Calculated properties

1. an extra Al atom in hydrogenated amorphous silicon carbonitride (SiCN:H) with 39% H, charge +1, mean over cells: r2SCAN (remark: the glass is a bond-switching model) Bader charge of Al at the transition state of migration 1.40 e, closest-atom distance from Al in the transition-state configuration for migration 1.92 Å, strain energy of the glass at the transition state of migration 2.44 eV
2. excess Ta atom in non-crystalline W50Si20N30, relaxation started from the biggest holes in the network, averaged over sites: RPBE on r²SCAN geometries (remark: the same calculation in r2SCAN missed its lab check; a learned potential made the glass; other atoms move most in some hops; a lower path may be missing; some hops don't start from their lowest state; single hops understate the barrier to diffusion) single-hop diffusion barrier, easiest hop 2.40 eV
3. wurtzite AlN [P63mc], O on N's site, charge -1, Cs symmetry: PBEsol at r²SCAN's lattice smallest bond length r(O–Al) at the defect centre 1.758 Å
4. thermal ALD of CuAl on Al/Cu-terminated η2-CuAl(001) (axes b < c < a) from Cu(P(CH3)3)(acac), then Al(CH3)3, then H2, doses: 10 Pa for 2 s then 100 Pa for 10 s then 100 Pa for 10 s, with 5 s purges, acac: acetylacetonate: a mean-field microkinetic model on r²SCAN+rVV10//rev-vdW-DF2 (worse than guessing on published processes) (remark: this model missed its lab check; growth from the precursor alone may be false; the model has no sink for the precursor's carbon, so any that stays limits growth; saturation is unsure, as dense layers rebuild the surface; no growth of CuAl, with solid Al2O3 favoured; that may be false, as this functional puts deposition too far uphill) net GPC (Al, 100 °C) 0.00 atoms/nm², net GPC (Cu, 100 °C) 0.00 atoms/nm², net GPC (Al, 200 °C) 0.018 atoms/nm², net GPC (Cu, 200 °C) 0.040 atoms/nm²
5. sinoite (Si2N2O), Cu-for-Si substitution (CuSi), spin state with total moment 2 μB for defect charge -1 and 1 μB for defect charge -2: r2SCAN (remark: from an extrapolated curve; such barriers missed their lab check, and real ones can be far lower) height of the crossing point above the initial-state minimum in the configuration coordinate diagram, hole capture at q = -2 1.51 eV
6. the second intermediate in the aqueous cleavage of the Si-O bond of Si(C(CH3)3)(OH)2-OSiH3 (a cluster model of a low-k film or a silane's monolayer) by HF with H3O⁺, 3 further explicit waters, etchant at 1 mol/L, its parts already together, associative path; at this point: adduct: ωB97M-V/SMD//B3LYP-D4 bond order (Wiberg) of the Si–O linkage to the departing fragment 0.33, intrinsic atomic orbital (IAO) charge on the Si center 1.81 e, IAO charge on the leaving O -0.83 e, bond order (Wiberg) of the new Si–F linkage 0.54
7. the gas-phase addition WOF4 + HF → W(OH)F5: ωB97M-V//ωB97X-D3(BJ) (ωB97X-V for some structures) (remark: not checked against measurements) activation enthalpy at 298 K relative to the separated reactants on the singlet surface 59.0 kJ/mol
8. layered hexagonal AlN alloyed with Mg and Zr (16.7% and 16.7% of the cation sublattice, respectively), flat layers imposed, Al32Mg8Zr8N48 SQS supercell, one configuration, coherent with wurtzite (0001) at -3% biaxial strain: r2SCAN (remark: not checked against measurements) a-axis lattice constant 3.149 Å, cell parameter c 4.797 Å
9. reaction of W(OH)2F4 with H2O to form W(OH)3F3 and HF in the gas phase: transition-state theory with Eckart tunneling on r²SCAN-D4//ωB97X-D3(BJ) (remark: the same calculation in ωB97M-V missed its lab check on rates) log10 of the bimolecular rate constant in cm³/(molecule·s) at 100 °C (high-pressure limit) -21.5, log10 of the bimolecular rate constant in cm³/(molecule·s) at 200 °C (high-pressure limit) -20.2, log10 of the bimolecular rate constant in cm³/(molecule·s) at 300 °C (high-pressure limit) -19.3, log10 of the bimolecular rate constant in cm³/(molecule·s) at 400 °C (high-pressure limit) -18.7
10. [Ir(C2O4)(H2O)4]⁺(aq), octahedral, singlet, ligand bound by 2 carboxyl O; ligand, in any protonation state: oxalate: ωB97M-V/SMD//B3LYP-D4 with no outer waters orbital energy of the HOMO -9.721 eV, orbital energy of the possibly diffuse LUMO 0.383 eV, solvation energy ΔE_solv in implicit solvent -553.8 kJ/mol, μ (center-of-mass origin) 26.53 D
11. amorphous indium gallium zinc oxide with an atomic ratio of In:Ga:Zn = 2:3:1, O atom (neighbours Ga at 1.84 Å (which has 4 O), Ga at 1.91 Å (5 O), In at 2.22 Å (5 O); 2.49 Å from the defect) at an O vacancy (charge 0; the missing O was bonded to 1 In and 2 Ga; nearest metals Ga at 1.5 Å, In at 1.9 Å, Ga at 2.4 Å, Ga at 3.3 Å and Ga at 3.7 Å): LAK with a full core hole on r²SCAN geometries (remark: such values missed their lab check; a learned potential made the glass) O K-edge onset energy relative to that of the same atom in the defect-free cell -0.25 eV, E_centroid(with defect) − E_centroid(without defect) for the same atom's O K-edge absorption -0.18 eV
12. thermal ALD of NiSi on Ni/Si-terminated NiSi(010) (axes b < a < c) from Ni(EtCp)2, then SiH4, doses: 10 Pa for 2 s then 100 Pa for 10 s, with 5 s purges: a mean-field microkinetic model on optB88-vdW//rev-vdW-DF2 (worse than guessing on published processes) (remark: this model missed its lab check; growth from the precursor alone may be false; the model has no sink for the precursor's carbon, so any that stays limits growth; unlimited, CVD-like growth from an endless supply of gas, off the film's composition, with solid SiC favoured) net GPC (Ni, 200 °C) 0.21 atoms/nm², net GPC (Si, 200 °C) 0.41 atoms/nm²